DFT results

According to r2SCAN, Al$_{3}$AsSSe$_{2}$ (Cm, No. 8) has an ion-clamped dielectric constant (r²SCAN) of 5.75.

According to r2SCAN, CaAl$_{2}$Se$_{4}$ (calcium aluminum selenide) (Cccm, No. 66) has an ion-clamped dielectric constant (r²SCAN) of 5.38.

At the r2SCAN level, Ag$_{2}$Cs$_{2}$Cu$_{2}$TaTe$_{8}$V (P2, No. 3) shows an ion-clamped dielectric constant (r²SCAN) of 6.11.

According to r2SCAN, lutetium oxyhydride (LuHO) (F$\bar{4}$3m, No. 216) has an ion-clamped dielectric constant (r²SCAN) of 4.60.

At the r2SCAN level, AsAu$_{2}$HgP (Cmc2$_{1}$, No. 36) shows an ion-clamped dielectric constant (r²SCAN) of 21.61.

According to r2SCAN, K$_{2}$ZnSnSe$_{4}$ (potassium zinc tin selenide) (I$\bar{4}$2m, No. 121) has an ion-clamped dielectric constant (r²SCAN) of 5.27.

At the r2SCAN level, bismuth indate (BiInO$_{3}$) (R3c, No. 161) shows an ion-clamped dielectric constant (r²SCAN) of 5.33.